DFT results

Compound  Functional  Remark  Distance from Ni to the nearest S atom, charge state q = -2 [Å]  net atomic charge of Ni from Bader analysis, charge state -2 [e]  Distance from H to the nearest S atom, charge state q = -2 [Å]  Height of the H atom above the outermost atomic plane (q = -2) [Å]  net atomic charge of H from Bader analysis, charge state -2 [e]
Ni on Mo's site beside an adatom of H in free-standing monolayer 2H-MoS2  HSE06  such sites, shapes and spins missed their lab check  2.19  0.59  1.35  1.12  -0.03